First-principles data

Ag4La3Ca in P4/mmm / r²SCAN / bulk modulus 52 GPa
BiHgAs in P3m1 / HSE06 / calculated band gap with spin-orbit coupling 0.00 eV
Ir2MgSr2 in C2/c / r²SCAN / plasma frequency 2.55 eV / rms Fermi velocity 3.52 ×10⁵ m/s / resistivity times mean free path 29.4 ×10⁻¹⁶ Ω m² / lowest plasma frequency 1.58 eV / highest plasma frequency 3.31 eV / resistivity times mean free path along best axis 19.1 ×10⁻¹⁶ Ω m²
Pt2BaO4 in I41/a / r²SCAN / states at the Fermi level per eV per atom of its element (Ba 5d) 0.047 / states at the Fermi level per eV per atom of its element (Pt 5d) 0.93 / states at the Fermi level per eV per atom of its element (O 2p) 0.33
HfSnS2 in R-3m / r²SCAN / states at Fermi level with spin-orbit coupling 0.46 per eV per atom
Ru3W in Pmm2 / r²SCAN (remark: metallic, and in good metals electrons carry most of the heat) / electronic thermal conductivity by Wiedemann Franz at 300 K 44 W/(m K) / bulk over shear modulus 1.89 / longitudinal sound speed 6.27 km/s / transverse sound speed 3.49 km/s / mean sound speed 3.89 km/s / Debye temperature 480 K / minimum lattice thermal conductivity 1.3 W/(m K)
Mn2Rh3Si in Cmmm / r²SCAN / field gradient Vzz (Si) -0.56 ×10²¹ V/m² / field gradient's asymmetry (Si) 0.01
PdCd2Cl8 in C2/m / r2SCAN+SOC / valence spin splitting 0.00 meV / valence spin splitting coefficient α 0.00 eV Å / conduction spin splitting 0.00 meV / conduction spin splitting coefficient α 0.00 eV Å
CaLa2Pt2 in P4/mbm / r²SCAN / field gradient Vzz (Ca) 2.18 ×10²¹ V/m² / field gradient's asymmetry (Ca) 0.00 / quadrupole coupling size (Ca) 2.15 MHz / highest NQR line (Ca) 0.461 MHz / field gradient Vzz (La) 6.48 ×10²¹ V/m² / field gradient's asymmetry (La) 0.79
FeS2C2N2 in C2/m / r2SCAN+rVV10 / quadrupole coupling size (N) 1.69 MHz / highest NQR line (N) 1.33 MHz / field gradient Vzz (S) 20.6 ×10²¹ V/m² / field gradient's asymmetry (S) 0.09 / quadrupole coupling size (S) 34.6 MHz / highest NQR line (S) 17.3 MHz
Ti6Sr2O11N2 in Cm / r²SCAN / electron effective mass 2.20 m_e
Bi2Ca2Ba2S in I4/mmm / r2SCAN+rVV10 / electrons per atom (filled shells, S 3p) 5.4 / band centre from the valence band top (filled shells, S 3p) -3.74 eV